DFT results

## Ir3Co (R-3m, no. 166), (11-20) surface, 6.7 Å film
HSE06 results
computed electronic band gap: 0.00 eV

## ErMn2Ge2 (I4/mmm, no. 139)
PBEsol+DMFT results
remark: 4f levels left out
computed electronic band gap: 0.00 eV

## SrTiIr (P4/nmm)
SCAN+rVV10 results
computed electronic band gap: 0.00 eV

## PbCGe2Si6 (Cm)
rVV10 results
computed electronic band gap: 0.00 eV

## Mg2Ru2Sn, (100) slab, about 10 Å thick (on the ordered crystal's own axes), with Ag for the outermost Mg
HISS results
computed electronic band gap: 0.00 eV

## MgPt2In (I4/mmm, no. 139), (100) surface, 8.3 Å film
HISS results
computed electronic band gap: 0.00 eV

## Zr2Pd2AlSb (I-42d, no. 122), (110) surface, 6.6 Å film
HISS+SOC results
computed electronic band gap: 0.00 eV

## LaYCo2 (Amm2, no. 38)
optB86b-vdW results
computed electronic band gap: 0.00 eV

## chalcopyrite ZnSiP2 (I-42d)
r²SCAN results
computed electronic band gap: 1.56 eV
experiment: band gap = 2.1 eV (chalcopyrite)

## RbK4F5, (110) slab, about 11 Å thick ({321} on the underlying cubic axes), with Na for the outermost K
HSE06 results
computed electronic band gap: 6.17 eV

## BaAuNiSn2 (P4/nmm, no. 129), (100) surface, 4.7 Å film
HISS+SOC results
computed electronic band gap: 0.00 eV

## W2Sn2Te5S3 (P1, no. 1)
BEEF-vdW results
computed electronic band gap: 0.00 eV